AuCd3 (space group Pm-3m); PET-OMAD-S (machine-learned potential); longitudinal speed of sound in a polycrystal 2.697 km/s; transverse speed of sound in a polycrystal 0.738 km/s; elastic Debye temperature 93.87 K
CoSi2 (space group I4/mmm); r²SCAN; longitudinal speed of sound in a polycrystal 7.511 km/s; transverse speed of sound in a polycrystal 4.039 km/s; elastic Debye temperature 591.3 K; vs experiment: CoSi2 (Fm-3m): Debye temperature 510 K